DFT results

With r2SCAN meta-GGA, we obtain for an O atom (bonded to 1 In, 2 Ga and 1 Zn; 2.62 Å from the defect) at an O vacancy holding one H (charge +1; as H on metal; the missing O was bonded to 2 In and 1 Ga; nearest metals Ga at 1.9 Å, In at 2.3 Å, In at 2.6 Å, Zn at 2.8 Å and In at 3.1 Å) in a-InGaZnO₄ cooled at a rate of 270 × 10¹² K/s (remark: such values missed their lab check; a learned potential made the glass) a quadrupole coupling C_Q of ¹⁷O of 3.05 MHz and a field-gradient asymmetry η of 0.51.
With r²SCAN+rVV10, we obtain for the band of the antisymmetric Si-O stretch of O bonded to two Si (the higher in wavenumber of 2 such; one mode per cell) at the reacting site after the step O-H* + O-SiMe2(NMe2)* → (O)2SiMe2* + HNMe2 (earlier: SiMe2(NMe2)2 binds at O-H and loses NMe2 as HNMe2) on amorphous SiO2 with 4.1 OH per nm² (1.5 nm² cell) (remark: such values missed their lab check in r2SCAN+rVV10; one small patch, and a learned potential made the glass; the product may have lower forms) a harmonic wavenumber of 1048 cm-1.